MoCl₄* + SiH₃* → MoCl₃* + SiH₃Cl* on Mo/Si-terminated t-MoSi₂(110); RPBE//rev-vdW-DF2 (remark: this method puts whole depositions too far uphill); surface reaction energy ΔE, each adsorbate in its own cell: 0.38 eV
gas-phase silylation Ni(tmeda)Cl2 + SiH4 → Ni(tmeda)(SiH3)Cl + HCl, tmeda: tetramethylethylenediamine; ωB97M-V//ωB97X-D3(BJ); Eckart-barrier tunnelling transmission coefficient at 100 °C for the highest saddle point along the triplet reaction path: 1; Eckart-barrier tunnelling transmission coefficient at 200 °C for the highest saddle point along the triplet reaction path: 1; Eckart-barrier tunnelling transmission coefficient at 300 °C for the highest saddle point along the triplet reaction path: 1; Eckart-barrier tunnelling transmission coefficient at 400 °C for the highest saddle point along the triplet reaction path: 1
β-Si3N4 (P63/m), C on Si's site next to C on Si's site, net spin 0 μB at charge 0 and 1 μB at charge -1, in a metastable form at charge -1; DD-r2SCAN (remark: one charge is never the lowest (negative U); the pair isn't bound at some charges); total mass-weighted distortion ΔQ (0/-1): 0.99 amu^½ Å; maximum displacement of any atom between the q = 0 and q = -1 geometries: 0.18 Å
alpha-gallium mononitride, Ga-site Ni, charge -1, 2 unpaired electrons; PBEsol (remark: from a small supercell, whose images affect the defect strongly); d(Ni–N) to the closest N atom: 1.98 Å; distance from Ni to each of its 2nd to 3rd closest N neighbors: 1.99 Å; separation between nickel and its 4th closest neighboring nitrogen atom: 1.99 Å